Simulation summary

Formula	Space group	System	Theory	Average DOS within approximately ±0.4 eV of the Fermi level [states/eV per atom]
Zr3O	R-3c, No. 167	H_O defect, 1 in every 8 substituted	vdW-DF-cx	0.664
Ta3Nb3As2P4	Imm2	neutral Nb-on-Ta antisite (next to 6 P), 48-atom cell	GGA-PBEsol	0.213
ScCoGa3	Pm-3m, No. 221	Li_Ga defect (14-fold site), 1 in every 18 substituted	HISS	0.281
MgIn8	I4/mmm	Sn substituting for Mg, 1 in 4	WC	0.456